DFT results

With DD-PBE0, we obtain for interstitial H in amorphous InGaZnO4 (cooling rate of 3 × 10¹² K/s) (remark: a learned potential made the glass; not checked against measurements; only 11 of 32 sites gave a value; in r2SCAN it would probably ionise first at some sites; a larger cell would probably lower r2SCAN's barrier at most sites) a standard deviation over sites of the lowest single-hop barrier (charge -1, from H on metal to a hydroxyl) of 0.48 eV.
Calculations on the reaction CH2C(C)CH* → CH2CC* + CH* on Ru/Si-terminated CsCl-type RuSi(110) with optB88-vdW//rev-vdW-DF2 (remark: not checked against measurements) yield a reaction energy (each species adsorbed separately) of 0.14 eV.
Calculations on hexagonal B2Mg (relaxed using the r2SCAN functional) with r2SCAN + Boltzmann transport with a constant relaxation time (remark: this method missed its lab check on Hall coefficients for a constant mean free path) yield an ordinary weak-field Hall coefficient at 295 K (negative if electron-like) (field along a) of -0.696 ×10⁻¹⁰ m³/C, an ordinary weak-field Hall coefficient at 295 K (negative if electron-like) (field along c) of 2.26 ×10⁻¹⁰ m³/C and an ordinary weak-field Hall coefficient at 295 K (negative if electron-like) (averaged over directions) of 0.288 ×10⁻¹⁰ m³/C.
Calculations on the reaction Si-CH3 + HF → Si-F + CH4 of one molecule with one Si-CH3 bond in organosilica glass (SiCOH) with Si:CH3 = 3:2 (model composition Si27C18O45H54) (product geometry after breaking one typical 1.84 Å bond that joined the target Si (neighbors: 3 O, 1 C) to the leaving C (neighbors: 3 H, 1 Si, angles to this bond 110°, 111° and 111°)) with r2SCAN+rVV10 (remark: the glass is a bond-switching model) yield a distance from the attacked Si to the molecule's F of 1.59 Å.
With transition-state theory with Eckart tunneling on CCSD(T)//ωB97X-D3(BJ), we obtain for the formation of PtCl(CO)2 and HCl from PtCl2(CO)2 and a free H atom via gas-phase abstraction (remark: not checked against measurements; in ωB97M-V at 300 °C it's limited by collisions, so only an upper bound; overstated, as the saddle lies below the reactants; strong spin-orbit coupling is left out; its basis overbinds saddles with such heavy atoms, so the barrier is probably too low) a log10 of the rate constant in cm³ molecule⁻¹ s⁻¹ (100 °C, high-pressure limit) of -8.7, a log10 of the rate constant in cm³ molecule⁻¹ s⁻¹ (200 °C, high-pressure limit) of -8.6, a log10 of the rate constant in cm³ molecule⁻¹ s⁻¹ (300 °C, high-pressure limit) of -8.6 and a log10 of the rate constant in cm³ molecule⁻¹ s⁻¹ (400 °C, high-pressure limit) of -8.5.
With rev-vdW-DF2//r2SCAN+rVV10, we obtain for HfCl4 adsorption on fluorinated bixbyite In2O3(111), F coverage 10.1 nm⁻² (0.56 intact molecules per nm²) (remark: not checked against measurements; one of several forms of this termination; a bond of the surface opens) an adsorption energy (negative if bound) of -1.87 eV.
With transition-state theory on r2SCAN+rVV10, we obtain for the reaction SiH2Cl* → SiH2* + Cl* (decomposition of an adsorbed fragment; the group's Cl moves to a surface Si atom that is three or more bonds from its site, and its Si atom bonds to a surface Si atom that is two bonds from its site) at the two atoms of one dimer (Si-SiH2Cl and Si-Cl) on otherwise bare Si(001)-(2×1) (in-plane supercell area 2.36 nm²) (remark: this method missed its lab check on barriers; a state with two lone dangling bonds may have a lower, spin-polarized form) a log10 of the rate constant of crossing the barrier in s⁻¹ (400 °C) of 7.2, a log10 of the rate constant of crossing the barrier in s⁻¹ (600 °C) of 8.3, a log10 of the rate constant of crossing the barrier in s⁻¹ (800 °C) of 8.9 and a log10 of the rate constant of crossing the barrier in s⁻¹ (1000 °C) of 9.4.
Calculations on one added water molecule (whole or as two hydroxyls) in amorphous In-Ga-Zn oxide (In:Ga:Zn = 1:3:6) (at a site beside a void where it rests at charge 0 as two hydroxyls, with O bonded to Zn at 2.02 Å, Zn at 2.12 Å, In at 2.28 Å, and O bonded to Zn at 1.97 Å, Ga at 1.99 Å) with HSE06 (relaxed in HSE06) (remark: a learned potential made the glass; not checked against measurements, and a related check on crystals missed; one site in one model) yield an energy as two hydroxyls less that as the whole molecule of -0.38 eV.
With ωB97X-D3(BJ), we obtain for the transition state of the gas-phase abstraction Cu(iPr-amd) + CH3 → Cu(CH3CH(CH2)NC(CH3)NCH(CH3)CH3) + CH4 (doublet path; iPr-amd: N,N'-diisopropylacetamidinate) a net spin population on the first reactant's atoms of 0.66.
With r2SCAN ΔSCF on r2SCAN+rVV10 geometries, we obtain for a C atom (in CH3; bonded to 3 H, and to 3 Cu of the surface) of the adsorbed product of the step SiMe3* → SiMe2* + Me* (earlier: SiMe3(NMe2) dissociates at its bond to NMe2) on bare Cu(111) (coverage 1.14 per nm²) (remark: its lab check passed, but had no case like this; the product may have lower forms) a core-level C 1s binding energy (from the Fermi level, calibrated to one measured line) of 283.73 eV.
Calculations on cubic Al2Au (space group No. 225) (fluorite structure, uniaxial tension along [111], all other stress components relaxed) with DFT-r2SCAN yield a distance between the Au-Al neighbours that the load stretches most (at 12.5% tensile strain) of 2.796 Å, a distance between the Au-Al neighbours that the load stretches most (at 15% tensile strain) of 2.852 Å, a distance between the Au-Al neighbours that the load stretches most (at 17.5% tensile strain) of 2.911 Å, a distance between the Au-Al neighbours that the load stretches most (at 20% tensile strain) of 2.977 Å, a distance between the Au-Al neighbours that the load stretches most (at 22.5% tensile strain) of 3.045 Å and a distance between the Au-Al neighbours that the load stretches most (at 25% tensile strain) of 3.112 Å.
With ωB97M-V//r2SCAN+rVV10, we obtain for the etch step *Ti + *OH + HF(g) → *Ti-F + H2O(g) (HF turning OH into H2O; once the site has reacted with 1 HF) on bare TiO2 anatase (101) (1.16 nm² slab cell) (remark: not checked against measurements; a better way to the gas may need less) a desorption energy of the gaseous product of 0.82 eV.
Calculations on the gas-phase ligand exchange PtCl2(CO)2 + SiH2I2 → PtClI(CO)2 + SiH2ClI with PW6B95-D3(BJ)//ωB97X-D3(BJ) (remark: not checked against measurements) yield a reaction enthalpy at 298 K of -51.5 kJ/mol.
Calculations on the initial uptake of HfCl4 after the inhibitor butylphosphonic acid (100 Pa; a full layer wherever it stays) on bare Cu(111) surface relative to amorphous HfO2 with 6.7 OH nm⁻² (precursor gas at 10 Pa) with transition-state theory on r2SCAN+rVV10 (no better than guessing on published processes) (remark: this method missed its lab check on sticking probabilities; first steps on ideal surfaces, not a film's selectivity; one patch of a glass that a learned potential made; the limits are for a further step that takes 1 s or no time; this approach missed its lab check on selectivity; uptake on Cu(111) is rough; uptake on HfO2 may be too high) yield a lower limit of log10 of the uptake rate on Cu(111) over that on HfO2 (150 °C) of -15.8, a lower limit of log10 of the uptake rate on Cu(111) over that on HfO2 (250 °C) of -16.0, a lower limit of log10 of the uptake rate on Cu(111) over that on HfO2 (350 °C) of -16.1, a upper limit of log10 of the uptake rate on Cu(111) over that on HfO2 (150 °C) of -8.9, a upper limit of log10 of the uptake rate on Cu(111) over that on HfO2 (250 °C) of -7.9 and a upper limit of log10 of the uptake rate on Cu(111) over that on HfO2 (350 °C) of -7.2.
With PBEsol ΔSCF on HSE06 geometries, we obtain for a Si atom (bonded to 3 O at 1.61 to 1.65 Å and 1 N at 1.74 Å; 2.2 Å from the defect's centre; 1.1 Å into the amorphous SiO2 from the interface at the N face (000-1) of GaN) at interstitial H (charge +1; 2.4 Å into the amorphous SiO2 from the interface at the N face (000-1) of GaN) in a stack of SiO2 on the polar faces of GaN (remark: atoms' shifts narrowly missed their lab check; one small model of the interface; the frozen core made Si's shifts 12% too large in test molecules) a core-level Si 2p binding-energy shift (relative to the same atom without the defect) of 1.33 eV, an initial-state part of the Si 2p shift (relative to the same atom without the defect) of 1.37 eV and a final-state (screening) part of the Si 2p shift (relative to the same atom without the defect) of -0.04 eV.
Calculations on a substitutional P impurity at the O site (P_O) in baddeleyite-type HfO2 (3-fold Hf-coordinated O site, mean distance 2.08 Å, total magnetic moment 1 μB for q = 0 and 0 μB for q = -1) with DD-r2SCAN + one-dimensional multiphonon theory with HSE06 coupling (remark: one charge is never the lowest (negative U); such values missed their lab check badly, and real capture can be far faster) yield a direct multiphonon capture cross-section at 300 K (electron capture at charge 0) of 5.7e-23 cm².
Calculations on an O atom (bonded to 3 Ga at 1.85 to 1.96 Å) in amorphous In-Ga oxide (In:Ga = 1:2) (defect-free, quenched sample 1) with LAK on r2SCAN geometries (remark: such values missed their lab check; a learned potential made the glass) yield a quadrupole coupling C_Q of ¹⁷O of 3.77 MHz.
Calculations on the reaction [CH3O]* + Mo(NtBu)2(NMe2)2 → NMe2* + [CH3O]Mo(NtBu)2(NMe2) (Mo(NtBu)2(NMe2)2 = bis(tert-butylimido)bis(dimethylamido)molybdenum) at a full inhibitor layer of trimethoxy(propyl)silane (bound by Si(nPr)(OMe)3 → SiC5H13O2* + CH3O*; 1.7 per nm²) on TiN (100), bare (at a gas pressure of 10 Pa, in a 1.78 nm² simulation cell) with transition-state theory on optB88-vdW//r2SCAN+rVV10 (remark: not checked against measurements; a higher saddle may lie on the way; an unconfirmed saddle; its electronic state is in doubt; with estimated vibrations) yield a log10 of the net rate per site in s⁻¹, ignoring competing reactions (150 °C) of -18.5, a log10 of the net rate per site in s⁻¹, ignoring competing reactions (250 °C) of -16.4 and a log10 of the net rate per site in s⁻¹, ignoring competing reactions (350 °C) of -14.9.
With DFT-HSE06, we obtain for a vacancy of Zn next to interstitial H in wurtzite ZnO (space group P63mc) (charge +1, spin 1, about Cs symmetry, nucleus: O with 4 Zn at 1.95 to 1.99 Å, 3.04 Å from the atom with the most spin, mean of 2 alike) a principal ¹⁷O hyperfine value (smallest in size) of 1.20 MHz, a principal ¹⁷O hyperfine value (middle in size) of 1.22 MHz, a principal ¹⁷O hyperfine value (largest in size) of -7.81 MHz and a core-polarization part of the isotropic ¹⁷O hyperfine coupling of 2.50 MHz.
Calculations on one impact of a neutral 5 eV H atom on amorphous SiO2 with 1.4 free OH per nm² (incident along the normal, aimed at a point 0.1 Å from the highest Si atom, on a line that passes 1.28 Å from O at the top and 1.96 Å from H 0.1 Å above the top, slab at 0 K, depths below the host's highest atom, negative above it) with r2SCAN molecular dynamics (remark: one trajectory, not a mean; a learned potential made the glass) yield a gain in potential energy (at 0.3 fs) of -0.02 eV, a gain in potential energy (at 2.3 fs) of 0.01 eV, a gain in potential energy (at 4.4 fs) of 0.27 eV, a gain in potential energy (at 6.6 fs) of 1.21 eV, a gain in potential energy (at 9.4 fs) of 4.40 eV and a gain in potential energy (at 10.3 fs) of 3.23 eV.
Calculations on an O atom (bonded to 1 In, 2 Ga and 1 Zn at 1.93 to 2.22 Å) in amorphous In-Ga-Zn oxide (In:Ga:Zn = 4:2:3) (defect-free, quenched sample 1) with LAK on r2SCAN geometries (remark: such values missed their lab check; a learned potential made the glass) yield a quadrupole coupling C_Q of ¹⁷O of -2.27 MHz.
With DFT-HSE06, we obtain for a Fe interstitial defect (Fe_i) in beta-N4Si3 (charge +1, spin 3/2, about S6 symmetry, nucleus: Fe with 6 N at 2.44 Å, part of the defect and with the most spin) a net spin on the atom (in its Voronoi cell) of 2.933 electrons, a net s spin on the atom (in its PAW sphere) of 0.016 electrons, a net p spin on the atom (in its PAW sphere) of 0.008 electrons and a net d spin on the atom (in its PAW sphere) of 2.831 electrons.
Calculations on C on S's site in free-standing monolayer 1T-ZrS2 with DFT-HSE06 (remark: the same atoms are lower as another defect; such sites, shapes and spins missed their lab check) yield a net spin moment (charge -2) of 0.0 μB, a distance from the C atom to its nearest neighbour, Zr (charge -2) of 2.07 Å and a Bader charge of the C atom (charge -2) of -1.65 e.
With r2SCAN-D4//ωB97X-D3(BJ), we obtain for the gas-phase DEA reaction TaH2F + e⁻ → TaH2 + F⁻ (remark: not checked against measurements; a ground state's spin is unsure) a thermochemical threshold energy at 0 K of 3.60 eV.
Calculations on the gas-phase reaction Zr(allyl)(NMe2)3 → Zr(NMe2)3 + allyl with a collision-limit estimate on r2SCAN-D4//PBE0-D3(BJ) (remark: not checked against measurements) yield a log10 of an upper bound on the high-pressure rate constant in s⁻¹ (200 °C) of -8.1, a log10 of an upper bound on the high-pressure rate constant in s⁻¹ (300 °C) of -3.4 and a log10 of an upper bound on the high-pressure rate constant in s⁻¹ (400 °C) of -0.1.
Calculations on tetrakis(dimethylamido)hafnium adsorbed on a full inhibitor layer of butanethiol (bound by BuSH → C4H9S* + H*; 5.1 per nm²), less one molecule per cell, on bare C54-TiSi2(001) (1.57 nm² cell, gas at 10 Pa) with transition-state theory on r2SCAN+rVV10 (remark: not checked against measurements; the slab has a lower form; with estimated vibrations) yield a log10 of the equilibrium fractional coverage by the intact molecule, ignoring reactions (250 °C) of -8.4.
Calculations on the In–vacancy pair (V_C–In_C) in cubic C (space group No. 227) (lowest-energy state along the hop path) with DFT-r2SCAN (remark: this method missed its lab check) yield a lowest principal value of the elastic dipole (positive if it expands the crystal) (charge +1, Fermi level at the valence band top) of 2.8 eV, a middle principal value of the elastic dipole (positive if it expands the crystal) (charge +1, Fermi level at the valence band top) of 37.9 eV and a highest principal value of the elastic dipole (positive if it expands the crystal) (charge +1, Fermi level at the valence band top) of 37.9 eV.
Calculations on an unsupported (100) nanosheet of 8 cation layers taken from cubic rock-salt MgO (Fm-3m) (2×2 surface unit cell, area 35 Å², H2O adsorbed on both sides, 5 on each) with r2SCAN+rVV10 (remark: not checked against measurements; some molecules are loosely bound and turn easily; sensitive to the arrangement of H; the k-mesh can miss a band edge) yield an ionisation energy (mean of both faces) of 4.58 eV, an electron affinity (mean of both faces) of 0.63 eV and a theoretical band gap (counting any surface states) of 3.95 eV.
With HSE06 on r2SCAN geometries, we obtain for an O atom (bonded to 3 In and 1 Ga at 1.86 to 2.30 Å) in amorphous indium gallium oxide with an atomic In:Ga ratio of 3:1 (quenched structure 4, no defects) (remark: such values missed their lab check; a learned potential made the glass) a quadrupole coupling C_Q of ¹⁷O of -2.30 MHz.
Calculations on a substitutional Fe impurity at the Al site (Fe_Al) in 2H-AlN (charge state 0, 5 unpaired spins, defect concentration 1e20 cm⁻³, isotropic average) with HSE06 (partly with r2SCAN force constants) + T-matrix and Boltzmann transport (remark: the same calculation in r2SCAN missed its lab check; leaves out scattering by the defect's spin or reorientation) yield a lattice thermal conductivity at 300 K (with only the defect's mass change) of 227 W/(m K) and a lattice thermal conductivity at 300 K (with only the defect's force-constant change) of 299 W/(m K).
Calculations on dissociative electron ionisation of an isolated SnF2(NH2)2 molecule into SnF2(NH2)⁺, neutral NH2 and 2 outgoing electrons with CCSD(T)//ωB97X-D3(BJ) (remark: not checked against measurements; a structure keeps a stray imaginary mode) yield a thermochemical threshold energy at 0 K of 11.94 eV.
Calculations on Sb in place of one W atom in the top plane of the W(100) surface with rev-vdW-DF2 (remark: this method missed its lab check on pure metals) yield a substitution energy (Sb taken from gaseous SbH3 minus 3/2 H2, W returned to solid W) of -3.44 eV and a segregation energy (from the like site 4.6 Å deep, negative if this site is favored) of -4.51 eV.